DFT results

When the RuPdGeSi(100) surface in P21, monoclinic (d_slab = 14.4 Å) is calculated with PBEsol, the vacuum work function is 4.43 eV.
When the (110) surface of Mo6C5 in C2/m (4.4 Å film) is calculated with PBE, the average DOS within approximately ±0.2 eV of the Fermi level is 0.816 states/eV per atom.
When the Te_I defect in Ca3PI3 in I4132, cubic (site fraction 1/12) is calculated with MACE-MPA-0 (machine-learned potential), the substitution energy is 0.97 eV.
When the Si_Al defect (site 3 of 3) in Al7Te10 in R32, rhombohedral (site fraction 1/14) is calculated with MACE-MPA-0 (machine-learned potential), the substitution energy is 0.75 eV.
We ran LDA on Sn2Ge3Si3 in Cm, monoclinic and found that its formation energy is 0.12 eV per atom.
We ran PET-OMat-S (machine-learned potential) on the (100) surface of NbTiO4 in I-4m2 (7.8 Å film) and found that its E_surf is 0.60 J/m2.
When the F_O defect (site 2 of 3) in BTO (BaTiO3) in Pmm2, orthorhombic (+0.8% biaxial strain in the (100) plane, 1/24 doping) is calculated with PBEsol, the a is 3.968 Å, the lattice parameter b is 3.987 Å, the lattice parameter c is 4.077 Å, the average bond length at the dopant site (2 nearest neighbors) is 2.152 Å and the lattice volume change on a per-atom basis is 0.851 %.
When the K2PtC2(11-20) surface in P-3m1, trigonal (d_slab = 10.2 Å) is calculated with HSE06@PBE, the valence band maximum below the vacuum level is 3.01 eV.
We ran r2SCAN on CrTiZrN3 in Imm2 and found that its magnetic moment per atom is 0.38 Bohr magnetons per atom.
When Be10HfZr in P6/mmm is calculated with r2SCAN, the cell volume per atom is 10.3 Å³ per atom.
When the (010) surface of Pb2SnS2Se in Cm (6.4 Å film) is calculated with r2SCAN, the electron affinity is 3.84 eV.
We ran rev-vdW-DF2 on the (001) surface of ScZr2C3 in I4/mmm (6.9 Å film) and found that its vacuum work function is 4.64 eV.
We ran PBE+D3(BJ) on Sb4SSe2Te3 in Cm and found that its formation energy is -0.19 eV per atom.
When the neutral V_Mg defect in CdCl2-type magnesium chloride (+2% biaxial (0001) strain, 36-atom supercell, Cl-rich conditions) is calculated with PBE+D3(BJ), the formation energy is 1.97 eV.
We ran r2SCAN on Hf5AlN8 in I-4m2, tetragonal (far configuration) and found that its maximum site-projected spin moment is 0.059 μ_B.
When the W_Nb defect in NbMo3N4 in P-6m2, hexagonal (site fraction 1/4) is calculated with PBEsol, the substitution energy is 1.39 eV.
We ran rev-vdW-DF2 on a 2D sheet of Ge2SSe in P21/m, monoclinic (layer count 2) and found that its cleavage energy E_cl is 0.48 J/m2.
When SnSi5 in P3m1, trigonal is calculated with PBEsol, the a is 3.969 Å and the lattice parameter c is 9.760 Å.
We ran PBE on the SrAgSeF(100) surface in P4/nmm, tetragonal (d_slab = 10.5 Å) and found that its E_surf is 0.60 J/m2.
When the neutral Nb_i defect in m-lanthanum niobate (24 atoms/cell) is calculated with PBEsol, the total magnetic moment per cell is 1 μ_B and the maximum site-projected spin moment is 0.220 μ_B.
When the Nb_Ti defect (site 1 of 2) in Ti4Co4SbAs3 in P-43m, cubic (site fraction 1/8) is calculated with r2SCAN, the a is 5.658 Å, the average bond length at the dopant site (4 nearest neighbors) is 2.458 Å and the lattice volume change on a per-atom basis is 0.770 %.
When the neutral V_Ni defect in Mn3Ni2Si in Fd-3m, cubic (24 atoms/cell) is calculated with PBEsol, the average DOS within approximately ±0.4 eV of the Fermi level is 0.831 states/eV per atom, the spin polarization ratio near the Fermi energy is -23.26 %, the total magnetic moment per cell is 41.92 μ_B and the maximum site-projected spin moment is 3.239 μ_B.
We ran HSE06@PBE on the Ga2AlP3(11-20) surface in P3m1, trigonal (d_slab = 7.7 Å) and found that its valence band maximum below the vacuum level is 5.95 eV.
When the SnGe(0001) surface in R-3m, rhombohedral (H-terminated 21.2 Å slab) is calculated with rVV10, the vacuum work function is 4.69 eV.